DFT results

Q: What does r2SCAN meta-GGA give for ordered Rb<sub>0.25</sub>K<sub>0.75</sub>H (I4/mmm)?
A: The m<sub>e</sub>* in the ab plane is 0.55 mₑ and the effective electron mass in the c direction is 0.54 mₑ.

Task: estimate the r2SCAN meta-GGA result for queitite (Pb<sub>4</sub>Zn<sub>2</sub>Si<sub>3</sub>O<sub>11</sub>(SO<sub>4</sub>)).
Answer: electron effective mass along b 0.85 mₑ, electron eff. mass (2° off the (100) normal) 1.6 mₑ and effective mass of electrons at an angle of 2° to the crystallographic c axis 5.2 mₑ

Task: estimate the r2SCAN meta-GGA result for Cs<sub>2</sub>Li<sub>2</sub>ZnF<sub>6</sub> (R-3m).
Answer: m<sub>e</sub>* in the ab plane 0.55 mₑ and effective electron mass in the c direction 0.51 mₑ

Task: estimate the r²SCAN+rVV10 result for C<sub>8</sub>H<sub>12</sub>Cu<sub>2</sub>O<sub>8</sub>P<sub>2</sub> (P2<sub>1</sub>/c).
Answer: electron effective mass along b 14 mₑ

Q: What does r²SCAN+rVV10 give for K<sub>3</sub>Pr<sub>2</sub>TmTe<sub>6</sub> (C2/m)?
A: The electron effective mass along [100] is 0.43 mₑ, the electron effective mass along b is 0.44 mₑ and the effective mass of electrons along the ab-plane normal is 0.74 mₑ.

Task: estimate the r²SCAN+rVV10 result for KCu<sub>2</sub>HfBr<sub>8</sub> (P-1).
Answer: electron effective mass along b 3.9 mₑ, conduction-band effective mass at 16° from [10−1] 14 mₑ and electron effective mass m<sub>e</sub>* at 25° from a 49 mₑ

Q: What does r²SCAN+rVV10 give for C<sub>8</sub>H<sub>24</sub>Cl<sub>2</sub>N<sub>2</sub>O (C2/c)?
A: The electron effective mass along b is 0.81 mₑ and the effective electron mass in the c direction is 1.0 mₑ.

Task: estimate the r²SCAN+U result for BaBi2CoO2(PO4)2 (P21/c).
Answer: electron effective mass along b 0.71 mₑ, effective electron mass in the c direction 2.5 mₑ and effective mass of electrons normal to the (100) plane 49 mₑ

Q: What does r²SCAN+U give for Mo2P4O15 (P21/c)?
A: The effective mass of electrons at an angle of 7° to the crystallographic c axis is 26 mₑ.

Task: estimate the r²SCAN+rVV10 result for Tl2PuSbTe4 (P2/m).
Answer: electron effective mass along b 3.0 mₑ, conduction-band effective mass at 12° from [101] 5.8 mₑ and conduction-band effective mass at 16° from [10−1] 11 mₑ

Q: What does r²SCAN+rVV10 give for CsPbCuS2 (P2/c)?
A: The electron effective mass along b is 0.29 mₑ, the effective mass of electrons at an angle of 3° to the crystallographic c axis is 0.32 mₑ and the electron eff. mass (3° off the (100) normal) is 1.3 mₑ.

Task: estimate the r²SCAN+rVV10 result for Rb<sub>3</sub>Ce<sub>3</sub>NpS<sub>8</sub> (R-3m).
Answer: m<sub>e</sub>* in the ab plane 5.3 mₑ

Q: What does r²SCAN+rVV10 give for LiSeH·H<sub>2</sub>O (C2/m)?
A: The effective electron mass at 6° to the ab-plane normal is 0.29 mₑ, the electron effective mass along b is 0.49 mₑ and the electron effective mass m<sub>e</sub>* at 6° from a is 0.56 mₑ.

Q: What does r²SCAN+rVV10 give for K<sub>2</sub>Cu<sub>2</sub>TiTe<sub>4</sub> (C222)?
A: The electron effective mass along [100] is 0.62 mₑ, the effective electron mass in the c direction is 0.86 mₑ and the electron effective mass along b is 1.9 mₑ.

Task: estimate the r²SCAN+rVV10 result for C<sub>7</sub>H<sub>7</sub>Ag<sub>2</sub>BrO<sub>8</sub>S (P-1).
Answer: conduction-band effective mass at 6° from [101] 1.6 mₑ and conduction-band effective mass at 19° from [10−1] 3.1 mₑ

Q: What does r²SCAN+rVV10 give for C<sub>15</sub>H<sub>20</sub>O<sub>2</sub> (Cc)?
A: The m<sub>e</sub>* along [10−1] is 7.6 mₑ, the electron effective mass along b is 38 mₑ and the conduction-band effective mass at 6° from [101] is 39 mₑ.